DFT results

I-42d AgInS2(101) on I-42d CuInSe2(101) by r²SCAN+rVV10 with HSE06 band edges => barrier height for holes going from AgInS₂ to CuInSe₂ -0.624 eV, barrier height for electrons going from CuInSe₂ to AgInS₂ 0.0879 eV
I-42m Cu2CdGeTe4(001) on Fd-3m Si(100) by r²SCAN+rVV10 with HSE06 band edges => barrier height for holes going from Cu₂CdGeTe₄ to Si 0.452 eV, barrier height for electrons going from Si to Cu₂CdGeTe₄ -0.138 eV
R-3m NaErS2(10-14) on Fm-3m SnTe(100), fit 2 by r²SCAN+rVV10 with HSE06 band edges (remark: 4f levels left out) => barrier height for holes going from NaErS₂ to SnTe -1.99 eV, barrier height for electrons going from SnTe to NaErS₂ 0.893 eV
aluminum antimonide (110) on an indium arsenide (110) substrate by r²SCAN+rVV10 with HSE06 band edges => barrier height for holes going from AlSb to InAs 0.186 eV, barrier height for electrons going from InAs to AlSb 1.45 eV; vs observed: the interface of AlSb with InAs: conduction band offset = 1.36 eV (in size, 298 K); the interface of InAs with AlSb: valence band offset = 0.11 eV (AlSb's edge is the higher, 300 K)
P63mc ZnS(0001)A [4H polytype] on P-6m2 GaSe(0001) by r²SCAN+rVV10 with HSE06 band edges => barrier height for holes going from ZnS to GaSe -1.44 eV, barrier height for electrons going from GaSe to ZnS 0.222 eV
hexagonal copper aluminum oxide (101̄0) on a potassium zinc fluoride (100) substrate by r²SCAN+rVV10 with HSE06 band edges => barrier height for holes going from CuAlO₂ to KZnF₃ 3.53 eV, barrier height for electrons going from KZnF₃ to CuAlO₂ 0.655 eV
P63/mmc Al5C3N(0001) on P-6m2 GaSe(0001) by r²SCAN+rVV10 with HSE06 band edges => barrier height for holes going from Al₅C₃N to GaSe 0.779 eV, barrier height for electrons going from GaSe to Al₅C₃N 1.30 eV
6H silicon carbide (101̄0) on a copper aluminum disulfide (101) substrate by r²SCAN+rVV10 with HSE06 band edges => barrier height for holes going from SiC to CuAlS₂ -0.0501 eV, barrier height for electrons going from CuAlS₂ to SiC -0.271 eV
ferroelectric orthorhombic hafnium oxide (100) on a calcium molybdate (001) substrate by r²SCAN+rVV10 with HSE06 band edges => barrier height for holes going from HfO₂ to CaMoO₄ 0.373 eV, barrier height for electrons going from CaMoO₄ to HfO₂ 1.59 eV
Ca₃Ti₂O₇(100) on a cadmium cyanamide (011̄2) substrate by r²SCAN+rVV10 with HSE06 band edges => barrier height for holes going from Ca₃Ti₂O₇ to CdCN₂ -0.606 eV, barrier height for electrons going from CdCN₂ to Ca₃Ti₂O₇ -0.171 eV
calcium selenide (100) on a cadmium metaarsenate (101̄2) substrate by r²SCAN+rVV10 with HSE06 band edges => barrier height for holes going from CaSe to CdAs₂O₆ 2.83 eV, barrier height for electrons going from CdAs₂O₆ to CaSe 1.45 eV
calcium chloride (010) on a Ca₄Bi₂O(001) substrate, coincidence cell 2 by r²SCAN+rVV10 with HSE06 band edges => barrier height for holes going from CaCl₂ to Ca₄Bi₂O -4.98 eV, barrier height for electrons going from Ca₄Bi₂O to CaCl₂ 1.15 eV